Calculated properties

Q: What does r²SCAN on HSE06 geometries give for the Mg_Hf defect in baddeleyite-type hafnium oxide (charge -1, spin 1/2, about C1 symmetry, nucleus: O with 2 Hf at 1.98 to 2.00 Å and 1 Mg at 2.13 Å, 2.77 Å from the atom with the most spin) (remark: this charge is never the stable one)?
A: The eQV_zz/h at the ¹⁷O nucleus is 1.34 MHz and the spin density integrated over the atom's Voronoi cell is 0.039 electrons.